DFT results

Sr3CaF8 (space group Pm-3m) by optB88-vdW (remark: doubtful: it includes the strain energy of another functional's geometry) => ΔH_mix relative to CaF2 (Fm-3m) and SrF2 (Fm-3m) 12.18 meV per atom